DFT results

r2SCAN+rVV10 run on amorphous SiO2 with 4.1 OH/nm², reaction [C2H3O2]* + Mo(cht)(CO)3 → [C2H3O2]Mo(cht)(CO)2* + CO (Mo(cht)(CO)3 = tricarbonyl(cycloheptatriene)molybdenum) at a full inhibitor layer of acetic acid (bound by AcOH + OH* → C2H3O2* + H2O; 3.4 per nm²), less one molecule per cell,, supercell area of 1.45 nm² (remark: an unconfirmed saddle; one patch of a glass that a learned potential made; the slab has a lower form) finished: length of the reacting Mo–O bond in the transition-state structure = 2.35 Å, length of the reacting Mo–C bond in the transition-state structure = 2.59 Å